Simulation summary

ωB97X-D3(BJ) predicts that gaseous ZrF4(CO) (name: carbonyltetrafluorozirconium) has a minimum Zr–F distance between central atom and ligand of 1.900 Å, a largest Zr–F separation between centre and ligand of 1.912 Å, an internuclear separation R(Zr–C) of 2.724 Å, a smallest angle subtended at zirconium by its carbon and fluorine neighbours of 76 °, a largest C–Zr–F bond angle of 180 ° and a minimum bond angle θ(F–Zr–F) of 104 °.